Computed values

## TiMoRh3Co3 (P4mm), substitutional ruthenium impurity at the cobalt site (RuCo) (next to 4 Co, 4 Mo and 4 Rh), substitution level 1/12
PBE results
remark: doubtful: it includes the strain energy of another functional's geometry
ΔE_sub: 0.10 eV

## zinc-blende GaP (F-43m), Se substituting for P, 1 in 16
PBE+D3(BJ) results
ΔE_sub: 0.82 eV

## In3Ga4P7 (P1), Al substituting for In (site 2 of 3), 1 in 6
PBEsol results
ΔE_sub: -0.78 eV

## GaInN2 (R-3m), substitutional silicon impurity at the indium site (SiIn), substitution level 1/7
MACE-MPA-0 (machine-learned potential) results
ΔE_sub: -1.36 eV

## Pb2SSe (P4mm), Sn substituting for Pb (next to 2 S and 4 Se), 1 in 16
optB86b-vdW results
remark: doubtful: it includes the strain energy of another functional's geometry
ΔE_sub: 0.20 eV

## Sn3Se2Te (P-3m1), substitutional chlorine impurity at the tellurium site (ClTe), substitution level 1/4
LDA results
remark: doubtful
ΔE_sub: -0.34 eV

## LiBa3N (P63/mmc), In substituting for Li, 1 in 6
PET-OMat-S (machine-learned potential) results
ΔE_sub: -0.95 eV

## Al2Bi2Te3 (R-3m), Br substituting for Te (3-fold site), 1 in 12
PBEsol results
ΔE_sub: -0.64 eV

## B20 cobalt monosilicide, substitutional gold impurity at the cobalt site (AuCo), substitution level 1/16
PBE results
ΔE_sub: 2.81 eV

## wurtzite zinc sulphide (P63mc), substitutional bromine impurity at the sulfur site (BrS), substitution level 1/18
LDA results
remark: doubtful: it includes the strain energy of another functional's geometry
ΔE_sub: 2.12 eV

## CdHgSTe (R3m), substitutional aluminum impurity at the cadmium site (AlCd), substitution level 1/7
r2SCAN results
remark: doubtful
ΔE_sub: -0.47 eV

## Zr2Si (I4/mcm), Ge substituting for Si, 1 in 8
PBEsol results
ΔE_sub: 0.13 eV

## B6N5P (Cm), substitutional sulfur impurity at the nitrogen site (SN) (site 3 of 5), substitution level 1/15
MACE-MPA-0 (machine-learned potential) results
ΔE_sub: 3.24 eV

## Li5CuCl6 (P3m1), substitutional cadmium impurity at the lithium site (CdLi) (site 2 of 5), substitution level 1/15
PBE results
ΔE_sub: 3.45 eV

## Hf4Se7Te (Pm), substitutional bromine impurity at the selenium site (BrSe) (site 4 of 7), substitution level 1/14
PBE results
remark: doubtful: it includes the strain energy of another functional's geometry
ΔE_sub: 0.06 eV

## Ag6InSn (P4/mmm), substitutional arsenic impurity at the tin site (AsSn), biaxial ε∥ = +3% on (001), doping level 1/4
PET-OMat-S (machine-learned potential) results
remark: doubtful: it relaxed to a cell whose proportions differ from the given one's by over 8%
ΔE_sub: 0.33 eV

## Al3GaAs4 (P-43m), substitutional zinc impurity at the gallium site (ZnGa), substitution level 1/4
PBEsol results
ΔE_sub: 0.84 eV

## LaPdCu4 (R3m), substitutional indium impurity at the palladium site (InPd), substitution level 1/4
PBEsol results
ΔE_sub: 1.20 eV

## ZrSnSSe3 (P3m1), Cl substituting for S, 1 in 4
PET-OMAD-S+D3(BJ) (machine-learned potential) results
ΔE_sub: -0.30 eV

## Hf2S3Se (P3m1), substitutional lutetium impurity at the hafnium site (LuHf) (next to 6 S), substitution level 1/8
PBE+D3(BJ) results
ΔE_sub: 0.31 eV

## LaCu2Si2 (I4/mmm), substitutional zinc impurity at the copper site (ZnCu), substitution level 1/10
PBE results
ΔE_sub: 0.17 eV

## HfTaNbC3 (P-3m1), Sc substituting for Hf, 1 in 6
PET-OMat-S (machine-learned potential) results
ΔE_sub: 0.67 eV

## lutetium nickel borocarbide (I4/mmm), substitutional manganese impurity at the nickel site (MnNi), substitution level 1/10
PBE results
ΔE_sub: 0.12 eV

## α-germanium monotelluride, substitutional aluminum impurity at the germanium site (AlGe), substitution level 1/16
PBE results
remark: doubtful: it includes the strain energy of another functional's geometry
ΔE_sub: 0.00 eV

## Ta2W2Se7Te (P1), Cl substituting for Se (site 6 of 7), 1 in 14
PET-MAD-S 1.6 (machine-learned potential) results
remark: doubtful: it includes the strain energy of another functional's geometry
ΔE_sub: -0.32 eV

## scheelite-type calcium selenate, substitutional nitrogen impurity at the oxygen site (NO), substitution level 1/16
SevenNet-0+D3(BJ) (machine-learned potential) results
ΔE_sub: 4.37 eV

## zirconium trialuminide (C2/m), substitutional titanium impurity at the zirconium site (TiZr), substitution level 1/8
SevenNet-0 (machine-learned potential) results
ΔE_sub: 0.26 eV

## face-centered cubic ruthenium metal, substitutional platinum atom (PtRu), substitution level 1/27
MACE-MPA-0 (machine-learned potential) results
ΔE_sub: -0.27 eV

## NbTi3Si2Ge2 (Pm), substitutional copper impurity at the silicon site (CuSi) (site 1 of 2), substitution level 1/8
PBE results
ΔE_sub: 0.81 eV

## TaMoSe4 (P-6m2), substitutional indium impurity at the molybdenum site (InMo), substitution level 1/4
PET-OMat-S (machine-learned potential) results
remark: doubtful: it includes the strain energy of another functional's geometry
ΔE_sub: 3.35 eV

## Sn2Si3Ge5 (Cm), substitutional indium impurity at the silicon site (InSi) (site 2 of 3), substitution level 1/9
PBE results
remark: doubtful
ΔE_sub: 0.09 eV

## TiSiC2 (P3m1), substitutional arsenic impurity at the carbon site (AsC) (site 6 of 6), substitution level 1/24
MACE-MPA-0 (machine-learned potential) results
ΔE_sub: 1.24 eV